Computed values

Compound; Symmetry; Theory; Average distance from Pd to its 8 nearest neighbors [Å]
Ni₂PdSn₄; P1; DFT-r2SCAN; 2.729